Simulation summary

RPBE//rev-vdW-DF2 gives CHOH* on Pt(111) (remark: the same calculation in rev-vdW-DF2 missed its lab check) an energy of formation from CH$_4$(g), H$_2$O(g) and H$_2$(g) of 1.70 eV.

ωB97X-D3(BJ) predicts that the gas-phase reaction Al(CH3CH(CH3)O)(CH3)2 + Si(O)(OSiH3)3 → Al(CH3C(CH3)O)(CH3)2 + Si(OH)(OSiH3)3 (second reactant: a molecular model of a non-bridging oxygen, which is an Si-O radical; surface modeled: silica) has an Al Hirshfeld charge (first product) of 0.62 e, a newly formed O–H bond distance in product 2 of 0.96 Å, a Mayer bond order of the new O-H bond in the second product of 0.93 and a Hirshfeld (stockholder) charge on the reaction-centre O of the second product of -0.31 e.

rev-vdW-DF2//r2SCAN+rVV10 predicts that SiMe3(NHSiMe3) adsorbed on hydroxylated α-Al2O3(0001), with 15.3 bridging OH per nm² (not dissociated, surface concentration 0.73E14 cm-2) (remark: not checked against measurements) has an adsorption energy, negative when adsorption is favourable of -0.69 eV.

DD-r2SCAN predicts that the Sc$_{\mathrm{In}}$ defect in c-In$_2$O$_3$ (most stable configuration of each charge state) (remark: not checked against measurements) has a defect relaxation volume for q = 0 of -2.4 Å³, a minimum dE_f/dε over defect orientations for biaxial tensile strain in the (001) plane, charge state 0 of 24 meV/%, a largest (most positive or least negative) strain derivative of the formation energy among defect orientations, (001) biaxial tension, q = 0 of 30 meV/%, a lowest slope of formation energy vs. tensile strain among defect orientations, uniaxial stress along [110], charge 0 of 8 meV/% and a strain derivative of the defect formation energy for uniaxial stress along [110] (tensile strain positive), charge state 0, maximum over defect orientations of 11 meV/%.

B2GP-PLYP-D3(BJ)//ωB97X-D3(BJ) gives the gas-phase ion-pair formation e⁻ + mmp → CH3OCH2C(O)CH3⁺ + CH3⁻ + e⁻ (parent molecule: 1-methoxy-2-methyl-2-propoxyl radical) (remark: not checked against measurements) a thermochemical threshold at 0 K of 9.04 eV.

r2SCAN+rVV10 gives polar orthorhombic HfO$_2$ (space group Pca2₁) ((011) film, +3% biaxial strain, homogeneous switching via Pbcm with O crossing the cation planes) (remark: this method missed its lab check; real films switch at far lower fields) an ideal coercive field from the steepest point of the switching energy profile, forward of 15.7 MV/cm and an intrinsic coercive field from the maximum slope of the switching path, backward of 15.7 MV/cm.

CCSD(T)//ωB97X-D3(BJ) gives gaseous CuClBr (name: bromochlorocopper) an IE_v of 10.59 eV.

transition-state theory on optB88-vdW//r2SCAN+rVV10 gives tetrakis(dimethylamido)hafnium adsorbed on a full inhibitor layer of isopropanol (bound by iPrOH → C3H7O* + ½ H2; 4.0 per nm²) on bare W(110) (1.48 nm² cell, gas at 10 Pa) (remark: not checked against measurements; with estimated vibrations) a base-10 logarithm of the equilibrium fractional coverage of the intact adsorbate at 250 °C, without reactions of -7.5.

transition-state theory with Eckart tunneling on ωB97M-V//ωB97X-D3(BJ) predicts that the gas-phase ligand-exchange reaction GeCl$_4$ + SiH(CH$_3$)$_3$ → GeHCl$_3$ + SiCl(CH$_3$)$_3$ (remark: not checked against measurements) has a log10 P$_{rxn}$ (per collision, T = 100 °C, high-pressure limit) of -24.9, a log10 P$_{rxn}$ (per collision, T = 200 °C, high-pressure limit) of -20.7, a log10 P$_{rxn}$ (per collision, T = 300 °C, high-pressure limit) of -17.9 and a log10 P$_{rxn}$ (per collision, T = 400 °C, high-pressure limit) of -16.0.

ωB97X-D3(BJ) gives the gas-phase ligand-exchange reaction BBr$_3$ + SiH$_3$N(CH$_3$)$_2$ → BBr$_2$N(CH$_3$)$_2$ + SiH$_3$Br a reaction entropy ΔS$_r$ (298 K, 1 bar) of -11.9 J/(mol K) and a ZPE correction to ΔH$_{rxn}$ of 4.7 kJ mol⁻¹.

PBE0-D3(BJ)//ωB97X-D3(BJ) predicts that the unimolecular decomposition of ReS₃(g) to ReS₂(g) and S(g) (remark: not checked against measurements) has a bond dissociation energy D_0 of 4.90 eV.

ωB97M(2)//PBE0-D3(BJ) gives the gas-phase reaction Pb(OEt)4 → PbH(OEt)3 + MeCHO (remark: not checked against measurements) a ΔH‡ (298 K), one step of 182.3 kJ mol⁻¹.

r2SCAN+rVV10 gives monolayer GeSe (SnS type) (at +2% biaxial strain, uniform polarization reversal at fixed lattice, s is the path length over all atoms) (remark: not checked against measurements) an energy at s = 0.2 Å relative to the initial state of 69.9 meV per 4-atom cell, an energy at s = 0.45 Å relative to the initial state of 315.9 meV per 4-atom cell, an energy at s = 0.68 Å relative to the initial state of 435.3 meV per 4-atom cell, an energy at s = 1.06 Å relative to the initial state of 247.1 meV per 4-atom cell and an energy at s = 1.31 Å relative to the initial state of 217.4 meV per 4-atom cell.

r2SCAN+rVV10 gives h-BN-like Al$_{0.75}$Sc$_{0.25}$N with 8.33% B substitution on the cation sublattice, layers constrained to be planar (film constrained in plane to the (0001) net of the wurtzite phase, equibiaxial strain +1%, alloy modeled by one Al$_{32}$Sc$_{12}$B$_4$N$_{48}$ SQS) (remark: not checked against measurements) an a-axis lattice constant of 3.238 Å and a unit-cell edge c of 4.502 Å.

GGA-PBEsol predicts that the band of the scissor of NH2 bonded to Si (the lower in wavenumber of 2 such; 4 modes per cell) on α-cristobalite SiO$_2$(101) slab bearing 4.9 NH$_2$ per square nanometer of surface (in-plane cell area of 1.6 nm²) (remark: such values missed their lab check in r2SCAN+rVV10; one of several forms of this termination) has a harmonic vibrational frequency (intensity-weighted average) of 1503 1/cm.

r2SCAN+rVV10 gives non-polar orthorhombic (Pbcn) HfO2 with W on 12.5% of the cation sites and compensating vacancies on 6.25% of the cation sites (stress-free, one quasi-random Hf26W4O64 cell) (remark: not checked against measurements) a short lattice constant of the pseudocubic cell of 4.863 Å, a pseudocubic lattice parameter b$_{pc}$, with a$_{pc}$ ≤ b$_{pc}$ ≤ c$_{pc}$ of 5.191 Å and a longest edge of the pseudocubic cell of 5.709 Å.